DFT results

[PBEsol, Reuss's bound at 300 K] GaAl4GeSb4 in I-4: Reuss bulk modulus at 300 K by PBEsol = 52.7 GPa
[PBEsol, Reuss's bound at 300 K] lanthanum tin antimonide La7Sn2Sb5 in I4/mmm, tetragonal: Reuss bulk modulus at 300 K by PBEsol = 53.1 GPa
[PBEsol, Reuss's bound at 300 K] ScRu2Al intermetallic in Fm-3m, cubic: Reuss bulk modulus at 300 K by PBEsol = 175 GPa
[PBEsol, Reuss's bound at 300 K] Mg3V6C2N6 in P-31m, trigonal: Reuss bulk modulus at 300 K by PBEsol = 202.4 GPa